With RPBE//r2SCAN+rVV10, we obtain for the reaction Al(NH3)* + NH3(g) → Al(NH3)2* at a top Al atom (originally bonded to 5 F) on (01-12) surface of α-AlF3 at its pentacoordinate site (surface area of 1.92 nm² per cell) (remark: not checked against measurements; a state may be metastable) a ΔE_uptake of the ligand of 0.98 eV.
With a collision-limit estimate on ωB97M-V//PBE0-D3(BJ), we obtain for the gas-phase reaction NHCl2 → NCl2 + H (remark: not checked against measurements) an upper-bound log10 k(p→∞) at 200 °C, with k in s⁻¹ of -20.6, an upper-bound log10 k(p→∞) at 300 °C, with k in s⁻¹ of -14.1 and an upper-bound log10 k(p→∞) at 400 °C, with k in s⁻¹ of -9.5.